DFT results

With r2SCAN on r2SCAN+rVV10 geometries, we obtain for a surface O atom (bonded to H and Si, and to Al of the adsorbate; donating an H bond to O; 0.1 Å below the adsorbate-free surface's top heavy atom) beside intact adsorbed AlHMe2 on a-SiO2 (4.1 OH/nm²) (coverage 0.69 × 10¹⁴ cm⁻²) (remark: one small patch, and a learned potential made the glass; the surface is metastable, as it has a lower form; at best metastable, as a reacted form is lower) a Bader charge of O (ground state) of -1.57 e and a Bader charge of O (with the core hole, counting its charge) of -0.92 e.
Calculations on As on Hf's site in monoclinic HfO2 (P21/c) (charge -1, atom: O with 3 Hf at 2.08 to 2.13 Å and 1 As at 2.60 Å, 2.6 Å from the defect) with DFT (r2SCAN) yield a Bader charge of O (ground state) of -1.30 e and a change in the Bader charge of O (from the perfect crystal) of 0.05 e.